According to optB86b-vdW, cubic LiLuPdGe (No. 216) has an electron band mass of 0.31 m_0.